RPBE predicts that the coincidence interface of Si-terminated NiSi2(111) with Si-terminated 3C-SiC(111) (9:13 lattice match, 13.9° rotation, strains of 2.9% and 2.9% in SiC) (remark: the same calculation in r2SCAN missed its lab check; an idealized interface; its electronic or magnetic state is unsure) has a work of adhesion of 2.23 J/m² and a work of separation (each face keeping its interfacial atoms) of 2.23 J/m².
RPBE predicts that the interface between hcp Ti(0001) and fcc Al(111) (listed bottom to top, strain ≤ 2%, close-packed rows parallel) (remark: the same calculation in r2SCAN missed its lab check; an idealized interface) has a work of adhesion (between the lower Ti and the upper Al) of 3.19 J/m².
RPBE gives the fcc Cu(111) / 1 atomic plane of hcp Ru(0001) / fcc Cu(111) junction (listed from the bottom up, coherent, strained by up to 6.5%, close-packed rows parallel, the two leads aligned) (remark: the same calculation in r2SCAN missed its lab check; an idealized interface) a work of adhesion (between the Ru and the upper Cu) of 2.93 J/m².
PBEsol predicts that the FCC Cu (111)/C40 VSi2 (0001) heterostructure (layers bottom-up, 3:1 surface cells, max. strain 1.7%, close-packed directions parallel) (remark: the same calculation in r2SCAN missed its lab check; an idealized interface) has a work of adhesion (between the lower Cu and the upper VSi2) of 3.13 J/m².